First-principles data

triclinic Ca3IrPdSr2 (#2) by SOGGA11 (remark: doubtful: it includes the strain energy of another functional's geometry) → energy of mixing from Sr2Ca3Ir2 and Sr2Ca3Pd2 in the C2/m structure -11.03 meV/atom